hydroxylated (-111) face of monoclinic-phase ZrO2 bearing 4.5 bridging OH groups per square nanometer, surface Zr atom (bonded to 7 O and H; 1.2 Å below the adsorbate-free surface's top heavy atom) beside intact adsorbed SiH2(NEt2)2, θ = 0.75 nm⁻²; r2SCAN+rVV10 (remark: a bond of the surface opens); shortest bond length Zr-O 2.10 Å; longest bond length Zr-O 2.38 Å; bond length Zr-H 2.15 Å